Simulation summary

zinc blende AlN with Be on 8.33% of the cation sites and O on 8.33% of the anion sites, stress-free, one quasi-random Al44Be4N44O4 cell / HSE06 on r2SCAN+rVV10 geometries (remark: not checked against measurements) / highest filled level relative to the wurtzite phase's (aligned at the anions): -0.16 eV / lowest empty level relative to the wurtzite phase's (aligned at the anions): -1.31 eV
Al0.67Sc0.33N, layered hexagonal, buckling suppressed by constraint, Si dopant on 18.8% and compensating V_cation on 6.25% of cation sites, fully relaxed, single Al20Sc16Si9N48 SQS / HSE06 on r2SCAN+rVV10 geometries (remark: not checked against measurements) / highest filled level relative to the wurtzite phase's (aligned at the anions): 0.40 eV / lowest empty level relative to the wurtzite phase's (aligned at the anions): -0.29 eV